Q: What does r2SCAN meta-GGA give for CaGeP2O8 [C2/c, no. 15]?
A: The specific heat at 300 K is 0.644 J/(g K).

Q: What does r2SCAN + SOC give for n-type conduction in Al2Cu2TeS3 [C2, no. 5]?
A: The highest power factor over relaxation time (300 K) is 3.0 ×10¹⁰ W/(m K² s), the highest power factor over relaxation time (600 K) is 10 ×10¹⁰ W/(m K² s) and the highest power factor over relaxation time (900 K) is 20 ×10¹⁰ W/(m K² s).

Q: What does r2SCAN+U and HSE06 give for VGaF6 [R-3, no. 148]?
A: The strongest infrared line is 541 cm-1, the strongest infrared line's intensity is 1165 km/mol, the total infrared intensity is 2828 km/mol and the highest polar longitudinal frequency is 686 cm-1.

Q: What does HSE06 + SOC give for p-type conduction in ZnCdSe2 [R3m, no. 160]?
A: The Seebeck coefficient at 300 K (doping 1e+18 per cm³) is 421 μV/K, the Seebeck coefficient at 300 K (doping 1e+19 per cm³) is 236 μV/K, the Seebeck coefficient at 300 K (doping 1e+20 per cm³) is 115 μV/K and the Seebeck coefficient at 300 K (doping 1e+21 per cm³) is 42 μV/K.

Task: estimate the r2SCAN meta-GGA result for zircon-type CrEuO4.
Answer: mean phonon frequency 359 cm-1, Debye temperature of the mean phonon frequency 688 K, widest phonon gap 214 cm-1, zero point energy 66.7 meV/atom and isochoric specific heat at 298 K 0.425 J/(g K)

Q: What does r2SCAN and r2SCAN+rVV10 give for Ca3PCl3 perovskite?
A: The highest polar longitudinal frequency is 351 cm-1.

Task: estimate the r2SCAN meta-GGA result for SrSn4P6O24 [R-3, no. 148].
Answer: percent change of axes for 1 percent of volume (a) 0.47 and percent change of axes for 1 percent of volume (c) 0.07

Task: estimate the r2SCAN meta-GGA result for K4FrF5 [C2/m, no. 12] (remark: without LO-TO splitting).
Answer: top optical phonon 265 cm⁻¹

Task: estimate the r2SCAN meta-GGA result for GeSi3O8 [P3221].
Answer: percent change of axes for 1 percent of volume (a) 0.38 and percent change of axes for 1 percent of volume (c) 0.24

Q: What does r2SCAN+U give for MoWScO6 [P-31c, no. 163] (at 600 K)?
A: The frequency below which heat is carried in 100 nm grains (50%) is 74 cm-1 and the frequency below which heat is carried in 100 nm grains (90%) is 227 cm-1.

Q: What does r2SCAN meta-GGA give for Er2SiO4Se [Pbcm, no. 57]?
A: The isochoric specific heat at 298 K is 0.297 J/(g K).

Task: estimate the r2SCAN+U result for Sr3Fe2O5 [Immm].
Answer: vibrational free energy (50 K) 48 meV/atom, vibrational free energy (100 K) 46 meV/atom, vibrational free energy (200 K) 34 meV/atom, vibrational free energy (298 K) 13 meV/atom, vibrational free energy (600 K) -92 meV/atom and vibrational free energy (1000 K) -289 meV/atom

Q: What does r2SCAN meta-GGA give for Zn3MgF8 [Cm, no. 8]?
A: The mean on site force constant (Mg) is 193 N/m, the mean on site force constant (Zn) is 186 N/m and the mean on site force constant (F) is 117 N/m.

Q: What does r2SCAN meta-GGA give for α-Zn3P2O8?
A: The percent change of axes for 1 percent of volume (a) is 0.17, the percent change of axes for 1 percent of volume (b) is -0.08 and the percent change of axes for 1 percent of volume (c) is 0.84.

Q: What does r2SCAN+U give for PdMnSr2O6 [R-3, no. 148]?
A: The rms displacement at 298 K (O, c) is 0.106 Å and the rms displacement at 298 K (O, perpendicular to c) is 0.088 Å.

Q: What does r2SCAN meta-GGA give for Lu(SeO3)Cl [Pnma] (at 300 K)?
A: The lattice thermal conductivity within one 100 nm grain (a) is 0.98 W/(m K), the lattice thermal conductivity within one 100 nm grain (b) is 3.1 W/(m K) and the lattice thermal conductivity within one 100 nm grain (c) is 1.7 W/(m K).